Calculations on TiW₄Ru₅ (P4/mmm, tetragonal) ((001) biaxial strain, ε = +1.6%) with DFT (LDA) yield a near-Fermi-level density of states (DOS, window half-width ≈ 0.2 eV) of 0.877 states/eV per atom.
With DFT-r2SCAN, we obtain for Ni₂Zn₂SbAs (P4mm, tetragonal) (under uniaxial strain of -1.5% in the [001] direction, other dimensions fixed) a near-Fermi-level density of states (DOS, window half-width ≈ 0.2 eV) of 0.379 states/eV per atom.
Calculations on Hf₂Zr₂NbN₅ (I4/mmm, tetragonal) (under 5 GPa) with DFT-PBE yield a near-Fermi-level density of states (DOS, window half-width ≈ 0.2 eV) of 0.305 states/eV per atom.
With WC, we obtain for Ti₄NbN₅ (R3̄m, rhombohedral) (under uniaxial strain of +1.6% in the [0001] direction) a near-Fermi-level density of states (DOS, window half-width ≈ 0.2 eV) of 0.416 states/eV per atom.